Calculated properties

[HSE] Si, N_i-C_i associate, lowest-energy structure taken separately for each charge: relaxation volume ΔV_rel of the 0 charge state = 16.8 Å^3, lowest (most negative or least positive) strain derivative of the formation energy among defect orientations, (001) biaxial tension, q = 0 = -220 meV/%, largest (most positive or least negative) strain derivative of the formation energy among defect orientations, (001) biaxial tension, q = 0 = 53 meV/%, rate of change of the formation energy with uniaxial-stress tensile strain along [110], q = 0, lowest value over orientations = -171 meV/%, dE_f/dε for uniaxial stress ∥ [110] (ε > 0 in tension, q = 0, max. over orientations) = 41 meV/%
[DD-r2SCAN] GaN, V_Ga-As_N associate, lowest-energy structure taken separately for each charge (remark: not checked against measurements): trace of the relaxation volume tensor for q = -2, EF at the VBM = 9.5 Å^3, relaxation volume at charge -2, Fermi level at the bottom of the conduction band = -2.5 Å^3, formation energy shift per percent of tensile biaxial (001) strain, q = -2, at EF = EV = -74 meV/%, strain sensitivity of the defect formation energy under [100] uniaxial tensile stress, signed minimum over orientations (q = -2, Fermi level at VBM) = -87 meV/%, max. dE_f/dε over orientations (uniaxial stress ∥ [100], tensile ε > 0, q = -2, EF = E_VBM) = 6 meV/%
[DD-r2SCAN] zinc-blende ZnS in F-43m, H_i, lowest-energy structure taken separately for each charge (remark: not checked against measurements): trace of the relaxation volume tensor for q = -1, EF at the VBM = 3.6 Å^3, relaxation volume at charge -1, Fermi level at the bottom of the conduction band = -6.3 Å^3, biaxial strain coefficient of the defect formation energy ((001) plane, tensile positive), lowest value over all orientations, charge state -1, Fermi energy at the valence-band edge = -16 meV/%, maximum dE_f/dε over defect orientations for biaxial tensile strain in the (001) plane, q = -1, EF at the VBM = -11 meV/%, strain sensitivity of the defect formation energy under [110] uniaxial tensile stress, signed minimum over orientations (q = -1, Fermi level at VBM) = -18 meV/%, max. dE_f/dε over orientations (uniaxial stress ∥ [110], tensile ε > 0, q = -1, EF = E_VBM) = 7 meV/%
[r²SCAN] hexagonal La2O3 in P-3m1, vacancy of La next to interstitial H, in its lowest form at each charge (remark: not checked against measurements): trace of the relaxation volume tensor for q = -2, EF at the VBM = 5.1 Å^3, relaxation volume at charge -2, Fermi level at the bottom of the conduction band = 4.5 Å^3, formation energy shift per percent of tensile biaxial (001) strain, q = -2, at EF = EV = -110 meV/%, strain sensitivity of the defect formation energy under [100] uniaxial tensile stress, signed minimum over orientations (q = -2, Fermi level at VBM) = -26 meV/%, max. dE_f/dε over orientations (uniaxial stress ∥ [100], tensile ε > 0, q = -2, EF = E_VBM) = -11 meV/%
[r²SCAN] 3C-SiC in F-43m, B on Si's site, in its lowest form at each charge (remark: not checked against measurements): relaxation volume ΔV_rel of the 0 charge state = -4.4 Å^3, dE_f/dε for biaxial strain in the (001) plane, tension positive, q = 0 = 83 meV/%, rate of change of the formation energy with uniaxial-stress tensile strain along [110], q = 0, lowest value over orientations = 27 meV/%, dE_f/dε for uniaxial stress ∥ [110] (ε > 0 in tension, q = 0, max. over orientations) = 61 meV/%
[HSE] baddeleyite-type HfO2, vanadium substituting for hafnium, lowest-energy structure taken separately for each charge (remark: not checked against measurements): trace of the relaxation volume tensor for q = -1, EF at the VBM = -2.9 Å^3, relaxation volume at charge -1, Fermi level at the bottom of the conduction band = -3.0 Å^3
[RPBE] Cu, Ta_Cu (remark: the same calculation in PBEsol missed its lab check): Ω_rel = 7.5 Å^3, slope of the defect formation energy versus biaxial strain in the (111) plane (tensile positive) = -76 meV/%, formation energy change per unit tensile strain under [100] uniaxial stress = -11 meV/%
[r²SCAN] cubic NiSi2 in Fm-3m, Ge_i (remark: the real crystal may never be dilute in its defects): relaxation volume V_rel calculated with a supercell of 192 lattice sites = 24.2 Å^3, d_min(defect–Si) = 2.32 angstrom, Bader charge on the Ge point-defect atom = -0.06 e